First-principles data

## IrPtSi2 (P4/mmm)
DFT-PBEsol results
resistivity times mean free path, ρλ (in the basal plane): 7.804 10⁻¹⁶ Ω m²
resistivity times mean free path, ρλ (along c): 5.131 10⁻¹⁶ Ω m²

## rock-salt LaS, -0.8% (001) biaxial strain
DFT (r2SCAN) results
resistivity times mean free path, ρλ (in the basal plane): 11.06 10⁻¹⁶ Ω m²
resistivity times mean free path, ρλ (along c): 11.37 10⁻¹⁶ Ω m²
energy relative to the unstrained cell: 2.312 meV/atom
mean in-plane stress, positive in tension: -1.866 GPa

## beta-Sn (I41/amd), at 3 GPa
DFT (r2SCAN) results
resistivity times mean free path, ρλ (in the basal plane): 8.136 10⁻¹⁶ Ω m²
resistivity times mean free path, ρλ (along c): 9.135 10⁻¹⁶ Ω m²

## W (Im-3m), +1% biaxial strain in the (111) plane
DFT (r2SCAN) results
resistivity times mean free path, ρλ (in the basal plane): 9.122 10⁻¹⁶ Ω m²
resistivity times mean free path, ρλ (along c): 8.989 10⁻¹⁶ Ω m²
energy relative to the unstrained cell: 5.140 meV/atom
mean in-plane stress, positive in tension: 5.166 GPa

## WC-type MoC
DFT-PBE results
resistivity times mean free path, ρλ (in the basal plane): 15.46 10⁻¹⁶ Ω m²
resistivity times mean free path, ρλ (along c): 19.20 10⁻¹⁶ Ω m²

## PdTe2 (P-3m1), pressurized to 3 GPa
DFT (r2SCAN) results
resistivity times mean free path, ρλ (in the basal plane): 12.17 10⁻¹⁶ Ω m²
resistivity times mean free path, ρλ (along c): 13.20 10⁻¹⁶ Ω m²

## Cu3Au-type PtCu3, +0.75% (111) biaxial strain
DFT-PBEsol results
resistivity times mean free path, ρλ (in the basal plane): 9.210 10⁻¹⁶ Ω m²
resistivity times mean free path, ρλ (along c): 8.116 10⁻¹⁶ Ω m²
energy relative to the unstrained cell: 1.326 meV/atom
mean in-plane stress, positive in tension: 2.361 GPa

## HfTaN2 (P-3m1)
DFT-PBEsol results
resistivity times mean free path, ρλ (in the basal plane): 7.943 10⁻¹⁶ Ω m²
resistivity times mean free path, ρλ (along c): 18.91 10⁻¹⁶ Ω m²

## face-centered cubic Pd, (001)-plane biaxial strain: +2.25%, cell clamped out of plane
DFT-PBEsol results
resistivity times mean free path, ρλ (in the basal plane): 4.142 10⁻¹⁶ Ω m²
resistivity times mean free path, ρλ (along c): 4.191 10⁻¹⁶ Ω m²
energy relative to the unstrained cell: 18.82 meV/atom
mean in-plane stress, positive in tension: 8.436 GPa

## PdAgSn2 (P-3m1), using the PdNiSn2 cell parameters
DFT (r2SCAN) results
resistivity times mean free path, ρλ (in the basal plane): 9.314 10⁻¹⁶ Ω m²
resistivity times mean free path, ρλ (along c): 12.69 10⁻¹⁶ Ω m²

## VTaC2 (P-6m2)
DFT (r2SCAN) results
resistivity times mean free path, ρλ (in the basal plane): 11.35 10⁻¹⁶ Ω m²
resistivity times mean free path, ρλ (along c): 5.853 10⁻¹⁶ Ω m²

## WCSi (I4mm)
DFT (r2SCAN) results
resistivity times mean free path, ρλ (in the basal plane): 6.458 10⁻¹⁶ Ω m²
resistivity times mean free path, ρλ (along c): 11.13 10⁻¹⁶ Ω m²